RPBE//PBE0-D3(BJ) predicts that the gas-phase reaction Al(N(CH3)2)2(hfac) → AlH(N(CH3)2)(hfac) + CH3NCH2 (hfac: hexafluoroacetylacetonate) (remark: the same calculation in ωB97M-V missed its lab check on main-group barriers) has an enthalpy of activation at 298 K for a single step of 209.6 kJ mol⁻¹.